First-principles data

Compound; Case; Functional; Remark; Result
hydroxylated (0001) surface of hexagonal La2O3 with 10.0 OH groups per square nanometer; "band of the bend of OH bonded to Hf and two La (the highest in wavenumber of 3 such; one mode per cell) at the reacting site after the step O-H* + HfCl4 → O-HfCl3* + HCl, 1.2 nm² cell"; r2SCAN+rVV10; "not checked against measurements; one of several forms of this termination; the product may have lower forms"; IR intensity per cell with the field normal to the surface 68 km/mol
adsorbed N2O on clean In0.5Ga0.5As(110); coverage 0.69 per nm², intact; r2SCAN+rVV10; the alloy is an ordered stand-in; "surface preparation energy (distortion to the adsorption geometry) 0.01 eV; adsorbate contribution to the deformation energy 0.00 eV; adsorbate-surface interaction energy E_int at the adsorbed geometry -0.36 eV; E_c^nl contribution to E_ads -0.14 eV; adsorption-induced change in zero-point energy 0.02 eV; top harmonic vibrational wavenumber of the adsorbate 2364 1/cm"
clean Co(0001); "surface Co atom (bonded to 9 Co, and to Cl of the adsorbate; 0.1 Å above the adsorbate-free surface's top heavy atom; one of 6 alike) beside the adsorbed product of the step SiH2Cl* → SiH2* + Cl* (earlier: SiH2Cl2 dissociates at its bond to Cl), coverage 1.19 per nm²"; RPBE ΔSCF on r2SCAN+rVV10 geometries; "its lab check passed, but had no case like this; its calibration, in a metal, may not carry over; the product may have lower forms; about the mean of a spin-split line"; Co 2p3/2 BE (vs. E_F, one-point calibration to experiment) 778.12 eV
gaseous SO2I2; name: diiododioxosulfur; G0W0@ωB97X-D3(BJ)//ωB97X-D3(BJ); -; "binding energy of occupied level 7 counted down from the HOMO, degenerate levels counted once 13.0 eV; binding energy of occupied level 8 counted down from the HOMO, degenerate levels counted once 13.3 eV; binding energy of occupied level 9 counted down from the HOMO, degenerate levels counted once 16.4 eV; binding energy of occupied level 10 counted down from the HOMO, degenerate levels counted once 16.9 eV; binding energy of occupied level 11 counted down from the HOMO, degenerate levels counted once 17.0 eV; binding energy of occupied level 12 counted down from the HOMO, degenerate levels counted once 19.8 eV"